Simulation summary

When C₁₄H₁₃ClHgN₄O₃ (Cc) is calculated with r2SCAN+rVV10, the average volume of mercury atoms by Bader partitioning is 25.2 Å³, the average volume of carbon atoms by Bader partitioning is 9.9 Å³, the average volume of oxygen atoms by Bader partitioning is 15.1 Å³, the average volume of nitrogen atoms by Bader partitioning is 10.5 Å³, the average volume of hydrogen atoms by Bader partitioning is 6.3 Å³ and the average volume of chlorine atoms by Bader partitioning is 32.1 Å³.

When Ti₅Co₄Rh (P4/mmm) is calculated with r2SCAN, the average volume of titanium atoms by Bader partitioning is 9.8 Å³, the average volume of cobalt atoms by Bader partitioning is 16.8 Å³ and the average volume of rhodium atoms by Bader partitioning is 20.0 Å³.

We ran r2SCAN on NiIrTe₆ (R-3) and found that its average volume of nickel atoms by Bader partitioning is 13.0 Å³, its average volume of iridium atoms by Bader partitioning is 20.3 Å³ and its average volume of tellurium atoms by Bader partitioning is 27.3 Å³.

We ran r2SCAN on MgPt₆In (P4/mmm) and found that its average volume of magnesium atoms by Bader partitioning is 4.9 Å³, its average volume of platinum atoms by Bader partitioning is 18.0 Å³ and its average volume of indium atoms by Bader partitioning is 12.7 Å³.